First-principles data

lanthanum disilicate in C2/m, (110) face, 11.4 Å film | HSE06 hybrid DFT | computed band gap: 5.4 eV
YHOSe in P2_1/m, (010) face, 5.9 Å film | DFT (PBEsol) | computed smallest direct gap: 2.553 eV
NaBaAgSnS4 in I-4, neutral Ba monovacancy, 32-atom cell | r2SCAN meta-GGA | mean outward shift of the defect site's first shell of neighbours: 0.081 Å | largest shift of a host atom: 1.332 Å
Y4Zn3Sn in R-3m, Cd substituting for Sn, 25% Cd | DFT (PBEsol) | density of states within about 0.4 eV of the Fermi level: 0.763 states/eV per atom
CeY2In3 in P4/mmm | HSE06 hybrid DFT (remark: doubtful) | magnetic moment: 0.2 μB per atom
MgAg2GeO4 in I-4, (100) surface, 7.5 Å film | DFT-LDA | ionization energy: 6.4 eV
CaMgPd in Pnma, (100) face, 14.5 Å film | DFT-LDA | density of states within about 0.2 eV of the Fermi level: 0.412 states/eV per atom
TiMo2 in P-3m1, (10-11) face, 8.9 Å film | MS-B86bl (remark: doubtful: it includes the strain energy of another functional's geometry) | surface energy: 2.7 J/m²